Computed values

hydroxylated α-Al2O3(0001) termination with 15.3 μ-OH/nm², Al atom (in AlCl2; bonded to 2 Cl, and to 3 O of the surface) of the adsorbed product of the step O-H* + AlCl3 → O-AlCl2* + HCl, coverage 0.73 per nm² by r2SCAN ΔSCF on r2SCAN+rVV10 geometries (remark: its lab check passed, but had no case like this; the product may have lower forms) → core-level Al 2p3/2 binding-energy shift (relative to the substrate's own line) 1.16 eV, initial-state part of the Al 2p3/2 shift (relative to the substrate's own line) 0.99 eV, final-state (screening) part of the Al 2p3/2 shift (relative to the substrate's own line) 0.17 eV